When NaTlO [R-3m] is calculated with r²SCAN+rVV10, the lowest optical phonon frequency at Γ is 34 cm⁻¹, the highest zone-centre phonon wavenumber with the longitudinal-optical (LO) correction is 417 cm⁻¹, the ω_min of the polar optical modes is 88 cm⁻¹ and the birefringence in the static limit is 1.04.